First-principles data

compound; space group; system; method; remark; result
Rh4AuZn5; P4/mmm; 197Au Mössbauer resonance; r²SCAN; -; "quadrupole splitting (Au) -1.54 mm/s; field gradient Vzz (Au) -14.5 ×10²¹ V/m²; field gradient's asymmetry (Au) 0.00"
V6FeIr; Amm2; 193Ir Mössbauer spectrum; r²SCAN; -; "quadrupole splitting (Ir) -1.41 mm/s; field gradient Vzz (Ir) -9.09 ×10²¹ V/m²; field gradient's asymmetry (Ir) 0.17"
Sc3Au; Immm; 197Au Mössbauer resonance; r²SCAN; -; "quadrupole splitting (Au) -1.87 mm/s; field gradient Vzz (Au) -15.7 ×10²¹ V/m²; field gradient's asymmetry (Au) 0.88"
Sb2S3; P-1; -; r2SCAN with spin–orbit coupling; -; undoped conductivity over relaxation time (900 K) 4e-05 ×10¹⁸ per Ω m s
AgAsS; Pnma; -; r2SCAN with spin–orbit coupling; The undoped crystal's own electrons and holes change the coefficient by 10 μV/K or more up to 10¹⁸ per cm³ at 300 K, up to 10¹⁹ at 600 K and up to 10²⁰ at 900 K, and the second set's often at heavier doping and lower temperature too. Those values, of which some even have their sign reversed, hang on the gap, and on giving electrons and holes the same relaxation time. r2SCAN usually makes a gap too narrow. HSE06 gives these bands a gap of 0.60 eV; undoped Seebeck coefficient (c, 300 K) 4 μV/K
Ba2CoSbO6; C2/m; -; r2SCAN+U; -; net moment 0.0 μB per atom
SnS/BiITe vdW heterojunction; -; -; HSE06 with a spin-orbit shift; -; "calculated lower sheet's gap 0.974 eV; calculated upper sheet's gap 2.126 eV"
ordered Ta0.5Nb0.5Mn2; P-3m1; -; r²SCAN; -; energy above hull 1 meV/atom
ScZr2AuN; P4/mmm; -; r²SCAN; -; "field gradient Vzz (Au) -5.45 ×10²¹ V/m²; field gradient's asymmetry (Au) 0.00; quadrupole coupling size (Au) 72.1 MHz; highest NQR line (Au) 36.1 MHz"
In0.5Al0.5P/In0.25Ga0.75P on GaAs(110); -; -; HSE06 with spin–orbit coupling; -; electron barrier from the first layer into the second -0.011 eV
Y4AuPSe2; P2/m; 197Au Mössbauer spectrum; r²SCAN; -; "quadrupole splitting (Au) 1.79 mm/s; field gradient Vzz (Au) 16.3 ×10²¹ V/m²; field gradient's asymmetry (Au) 0.49"
Li3Mn2ZrSe6; C2/m; -; r2SCAN with spin–orbit coupling; -; "magnetic anisotropy constant 0.10 MJ/m³; magnetic anisotropy energy 0.078 meV per magnetic atom; magnetic anisotropy field 0.60 T; magnetic hardness parameter 0.83; bound on the energy product 38 kJ/m³"
Sr2Cu4AuSb3; P-4m2; 197Au Mössbauer spectrum; r²SCAN; -; "quadrupole splitting (Au) 2.44 mm/s; field gradient Vzz (Au) 23.0 ×10²¹ V/m²; field gradient's asymmetry (Au) 0.00"
LaOS(201) grown on PbSe(100); -; -; r2SCAN+rVV10 with HSE06 band edges; this method missed its lab check; conduction offset (film less substrate) 1.82 eV
ZnIn2Se2S2; C2; -; r2SCAN+rVV10 and r2SCAN; -; hole polaron mass 0.57 m_e
hexagonal Sb2Te; -; CB electrons; r2SCAN with spin–orbit coupling; The undoped crystal's own electrons and holes change the coefficient by 10 μV/K or more up to 10¹⁹ per cm³ at 300 K, up to 10²⁰ at 600 K and up to 10²⁰ at 900 K, and the second set's often at heavier doping and lower temperature too. Those values, of which some even have their sign reversed, hang on the gap, and on giving electrons and holes the same relaxation time. r2SCAN can close a real gap; "Seebeck coefficient at 900 K (doping 1e+18 per cm³) -17 μV/K; Seebeck coefficient at 900 K (doping 1e+19 per cm³) -25 μV/K; Seebeck coefficient at 900 K (doping 1e+20 per cm³) -95 μV/K"
Zr2TlC MAX phase; -; -; HSE06 with spin–orbit coupling; -; undoped Seebeck coefficient (300 K) 7 μV/K
Sc4Rh2Ir; R-3m; 193Ir Mössbauer spectrum; r²SCAN; -; "quadrupole splitting (Ir) -0.23 mm/s; field gradient Vzz (Ir) -1.47 ×10²¹ V/m²; field gradient's asymmetry (Ir) 0.00"
Hf4CoRh3; I4/mmm; -; r2SCAN with spin–orbit coupling; -; "orbital moments (spins along [0 1 −0.15], Hf) -0.004 μB; orbital moments (spins along [0 1 −0.15], Co) 0.078 μB; orbital moments (spins along [0 1 0.85], Hf) 0.001 μB; orbital moments (spins along [0 1 0.85], Co) 0.078 μB"
Ti2VIn; P4/mmm; -; r²SCAN; -; "bulk over shear modulus 1.93; transverse sound speed 3.06 km/s; mean sound speed 3.41 km/s; Debye temperature 391 K"
LN-type ZnSnO3; -; interstitial Zn, in the growth that favours it most; r2SCAN with HSE06 band edges; further charges may be stable; formation energy with Fermi level at valence band top (charge +1) -0.82 eV
TbIr2B2; Fddd; -; r²SCAN; -; "field gradient Vzz (Ir) 24.1 ×10²¹ V/m²; field gradient's asymmetry (Ir) 0.04; quadrupole coupling size (Ir) 475 MHz; highest NQR line (Ir) 238 MHz"
Zr4V4Ni3Ru; Amm2; -; r2SCAN with spin–orbit coupling; -; "magnetic anisotropy constant 0.042 MJ/m³; magnetic anisotropy energy 0.025 meV per magnetic atom"
TiNbAuAl; Pmmm; -; r²SCAN; -; "field gradient Vzz (Au) -22.0 ×10²¹ V/m²; field gradient's asymmetry (Au) 0.86; quadrupole coupling size (Au) 291 MHz; highest NQR line (Au) 163 MHz"
In0.0625Al0.0625Ga0.875N–InAlN (18.75% In) heterointerface, pseudomorphic on GaN(0001); -; -; HSE06 with spin–orbit coupling; this method failed a lab check: barrier for holes; hole barrier from the first layer into the second 0.419 eV
Hf3O3N2; Cm; O on N's site, site 2a at 0.82 0 0.06; r2SCAN with HSE06 band edges; -; unpaired electrons (charge -1) 0.00
LaY2Pt; Pnma; -; r²SCAN; -; "Curie temperature 48 K; mean field temperature 56 K; Curie Weiss temperature 55 K; magnon bandwidth 158 meV"
Ra5IrBr5; C2/m; -; r2SCAN+rVV10; -; "field gradient Vzz (Ir) 36.0 ×10²¹ V/m²; field gradient's asymmetry (Ir) 0.26; quadrupole coupling size (Ir) 709 MHz; highest NQR line (Ir) 359 MHz"
Ti5CrMn4; P4/mmm; -; r²SCAN; -; "states at the Fermi level per eV per atom of its element (Ti 3d) 0.47; states at the Fermi level per eV per atom of its element (Cr 3d) 0.21; states at the Fermi level per eV per atom of its element (Mn 3d) 0.83"
chalcopyrite CuAlS2; I-42d; -; r²SCAN; -; "largest Pockels coefficient 0.16 pm/V; largest n3r 2.34 pm/V; largest n3r over the permittivity along the field 0.30 pm/V"
film of NbAs(001) on MgAg(100); -; -; r2SCAN+rVV10; the work of separation and contact potential missed their lab checks; "work of separation 1.27 J/m²; contact potential 0.24 eV"
MnIr5Ga4; P4/mmm; -; r2SCAN with spin–orbit coupling; -; "magnetic anisotropy constant 0.52 MJ/m³; magnetic anisotropy energy 0.45 meV per magnetic atom"